Computed values

C₁₀H₁₃ClN₆O₃ (P1̄) by r2SCAN+rVV10 → average Bader charge of C 0.83 e, average Bader charge of H 0.29 e, average Bader charge of O -1.14 e, average Bader charge of N -1.31 e, average Bader charge of Cl -0.77 e
CoNi2Pd (P4/mmm) by DFT-r2SCAN → elastic stiffness constant C11 351 GPa, elastic stiffness constant C12 106 GPa, elastic stiffness constant C13 173 GPa, elastic stiffness constant C33 273 GPa, elastic stiffness constant C44 119 GPa, elastic stiffness constant C66 55.1 GPa
Cs2TiBr4F2 (C2/m) by r2SCAN + SOC → r2SCAN gap with SOC 1.89 eV
RhZnGa4 (I4/mcm) by DFT-r2SCAN (remark: metallic, and in good metals electrons carry most of the heat) → Pugh's ratio B/G 4.42, speed of longitudinal sound waves 4.14 km/s, vt 1.73 km/s, average sound velocity 1.95 km/s, Debye temperature θD 230 K, minimum phonon thermal conductivity 0.66 W m-1 K-1
potassium chromium selenide KCrSe₂ (R3m) by DFT-r2SCAN → μ_Cr 3.00 μB
La2RhIrGe2 (Pmc21) by DFT-r2SCAN → La 5d PDOS at EF (states/eV/La atom) 0.42, La 4f PDOS at EF (states/eV/La atom) 0.075, Rh 4d PDOS at EF (states/eV/Rh atom) 0.43, Ir 5d PDOS at EF (states/eV/Ir atom) 0.43, Ge 4s PDOS at EF (states/eV/Ge atom) 0.029, Ge 4p PDOS at EF (states/eV/Ge atom) 0.44
magnesium iridium gallium boride Mg₃Ir₃Ga₂B (P6̄2m) by DFT-r2SCAN → mean atomic volume 14 Å³ per atom
SrCa₂Ir intermetallic (Cmcm) by DFT-r2SCAN (remark: metallic, and in good metals electrons carry most of the heat) → Pugh's ratio B/G 1.75, speed of longitudinal sound waves 3.18 km/s, vt 1.81 km/s, average sound velocity 2.02 km/s, Debye temperature θD 191 K, minimum phonon thermal conductivity 0.38 W m-1 K-1
barium ruthenium chloride BaRuCl₆ (C2/c) by r2SCAN+rVV10 → m*h,∥c 2.5 m_e, m*h,b 5.1 m_e
fresnoite (Ba₂TiSi₂O₈) by DFT-r2SCAN → Pugh's ratio B/G 2.22, speed of longitudinal sound waves 5.73 km/s, vt 3.04 km/s, average sound velocity 3.40 km/s, Debye temperature θD 413 K, minimum phonon thermal conductivity 1.1 W m-1 K-1
cerium manganese sulfide Ce₈MnS₁₇ (C2/m) by DFT-r2SCAN → resistivity × MFP, worst axis 853 ×10⁻¹⁶ Ω m², current spin polarization 100 %
C₂H₂KN₅O₂ (P2₁/c) by r2SCAN+rVV10 → main component Vzz of the EFG tensor at K -1.11 ×10²¹ V/m², asymmetry parameter η of the K EFG tensor 0.33, K quadrupolar coupling magnitude 1.62 MHz, highest ν_NQR(K) 0.826 MHz
PtIrO4 (I41md) by DFT-r2SCAN → ΔHf -0.8 eV/atom
CaNiGe (P4/nmm) by DFT-r2SCAN → average Bader volume of Ca 14.8 Å3, average Bader volume of Ni 14.7 Å3, average Bader volume of Ge 27.7 Å3
Fr₂SbBr₆ (Fm3̄m) by r2SCAN+rVV10 → minimum Sb–Br interatomic distance 2.70 Å, minimum Fr–Br interatomic distance 3.85 Å
BaAs₂Se₄ (Cc) by r2SCAN+rVV10 → ΔHf -0.8 eV/atom
lanthanum rhodium antimonide LaRh₂Sb (Pnma) by DFT-r2SCAN → main component Vzz of the EFG tensor at Sb 8.25 ×10²¹ V/m², asymmetry parameter η of the Sb EFG tensor 0.76, Sb quadrupolar coupling magnitude 108 MHz, highest ν_NQR(Sb) 29.8 MHz
barium indium thorium bromide BaIn₂ThBr₈ (Pmmm) by r2SCAN+rVV10 → number of 5f electrons per thorium atom in filled states 0.6, centre of gravity of the occupied Th 5f states with respect to the top of the valence band -2.42 eV, number of 4p electrons per bromine atom in filled states 5.4, centre of gravity of the occupied Br 4p states with respect to the top of the valence band -2.74 eV
Ba₁₂Au₆Zn intermetallic (Im3̄) by DFT-r2SCAN → magnetization 0.032 T, degree of spin polarisation at the Fermi energy 6 %
CuAuGa2 (Imm2) by DFT-r2SCAN → real part of the dielectric function at 633 nm -9.0, imaginary permittivity ε″ at 633 nm 34
dysprosium iron germanide DyFeGe₂ (P2₁/m) by DFT-r2SCAN → elastic stiffness constant C46 -0.9 GPa
lithium silver oxide LiAg₃O₂ (Ibam) by DFT-r2SCAN → m*h,∥c 0.38 m_e, hole effective mass along [100] 0.79 m_e, m*h,b 3.2 m_e
BaI₂·2H₂O (C2/c) by DFT-r2SCAN → first-order pressure coefficient of the electronic gap 169 meV/GPa, calculated dE_g/d ln V -4.01 eV, calculated volume deformation potential of the minimum direct band gap -3.84 eV, inverse volume compressibility 23.7 GPa
Ca₃Si₉B₃₆C (R3m) by DFT-r2SCAN → average Bader volume of Ca 11.9 Å3, average Bader volume of Si 13.0 Å3, average Bader volume of B 9.0 Å3, average Bader volume of C 14.7 Å3
Ca2Au3InGe4 (P-4m2) by DFT-r2SCAN → mean atomic volume 21 Å³ per atom
Ba₂NiIr intermetallic (R3m) by r2SCAN+rVV10 → CIE L* 71, a* 3, color parameter b* -3, C* value in CIELAB color space 4
cesium europium iron oxide CsEuFeO₃ (Cmcm), Eu-151 Mossbauer data by DFT-r2SCAN → chemical isomer shift of europium with respect to EuF₃ -6.4 mm/s
sodium niobium boride NaNbB₄ (P6/mmm) by DFT-r2SCAN → unscreened plasma frequency 2.90 eV, root-mean-square Fermi velocity 7.06 ×10⁵ m/s, ρλ 43.6 ×10⁻¹⁶ Ω m², lowest Drude plasma frequency 1.11 eV, largest principal value of ωp 3.46 eV, ρλ product along the best axis 31.2 ×10⁻¹⁶ Ω m²
barium zirconium tin oxide Ba₃ZrSn₂O₉ (P3̄m1) by DFT-HSE06 → calculated energy gap 4.5 eV
Ba₃Mg₃Zn₈ intermetallic (Immm) by DFT-r2SCAN → resistivity × MFP, worst axis 35.7 ×10⁻¹⁶ Ω m²
KGa(SeO₄)₂ (C2/m) by r2SCAN shifted to the HSE06 gap → n(589 nm) for E ⊥ bc 1.69, refractive index at 589 nm for light polarized along b 1.69, refractive index n in the crystallographic c direction at λ = 589 nm 1.73
TaZn₅ intermetallic (Cmmm) by DFT-r2SCAN → DOS(EF) 0.30 per eV per atom